DFT results

BaMgO2 (P4/nmm) / r2SCAN / electron effective mass: 0.52 m0
CsRbCaThSe4 (P2/m) / TASK / electron effective mass: 1.04 m0
LaTeF (P-6m2) / PBEsol / electron effective mass: 0.20 m0
InGaAl3As5 (Imm2) / PBEsol / electron effective mass: 0.07 m0
BaZn2P2 (P-3m1), using the SrZn2P2 cell parameters / PBEsol (remark: doubtful) / electron effective mass: 0.32 m0
AlPOS3 (P1) / PBEsol (remark: doubtful) / electron effective mass: 0.84 m0
NaGeAs (P63mc) / PBEsol (remark: doubtful: the gap is so narrow that the bands may be inverted) / electron effective mass: 0.24 m0
Sr2CdO3 (Immm) / PBEsol / electron effective mass: 0.31 m0
Cu2ZnSiSTe3 (Cm) / PBEsol (remark: doubtful: the gap is so narrow that the bands may be inverted) / electron effective mass: 0.21 m0
CsKPdI2Cl2 (P2/m) / r2SCAN (remark: doubtful) / electron effective mass: 0.58 m0
Zr3GeO8 (P-43m) / AK13 / electron effective mass: 4.00 m0
In2Ga2Se3Te (Cm) / r2SCAN+D3(BJ) / electron effective mass: 0.13 m0
Cs2NaInBr4 (P2/m) / TASK / electron effective mass: 0.79 m0
MgZnSe2 (Pmma) / r2SCAN / electron effective mass: 0.16 m0
LuHBr2 (P63/mmc) / rVV10 / electron effective mass: 0.75 m0
Li2CdI4 (P-42m) / PBEsol / electron effective mass: 0.28 m0
CsLiPdH2 (I4mm) / r2SCAN / electron effective mass: 0.36 m0
InGa2AlO6 (R-3) / PBEsol+D3(BJ) / electron effective mass: 0.26 m0
Rb2CdGeS4 (I-4) / r2SCAN / electron effective mass: 0.40 m0
Mg5S2SeTe2 (Cm) / PBEsol / electron effective mass: 0.20 m0
PtZnGe4N4 (P42/mcm) / PBEsol / electron effective mass: 0.35 m0
Pt2S2ClF3 (P1) / vdW-DF3-opt1 (remark: doubtful) / electron effective mass: 0.94 m0
MgCd2S3 (P3m1) / PBEsol / electron effective mass: 0.16 m0
cristobalite-like germanium diselenide (I-42d) / PBEsol / electron effective mass: 0.55 m0
MgSn2ZnSe4 (P-42m) / HSEsol / electron effective mass: 0.28 m0
Ca2CdZnSe4 (Amm2) / r2SCAN / electron effective mass: 0.22 m0
SnPbGe2Si8 (P1) / LDA (remark: doubtful: the gap is so narrow that the bands may be inverted) / electron effective mass: 0.24 m0
LiOsF6 (P312) / PBEsol (remark: doubtful) / electron effective mass: 6.67 m0
MgHe2TiF6 (Fm-3m) / LDA (remark: doubtful) / electron effective mass: 4.96 m0
Cs2Ca2AsBi (P4mm) / mBEEF / electron effective mass: 0.22 m0
BeHgMgSe3 (Imm2) / r2SCAN+rVV10 / electron effective mass: 0.15 m0
ScGa2AlN4 (P-4m2) / optB88-vdW / electron effective mass: 0.28 m0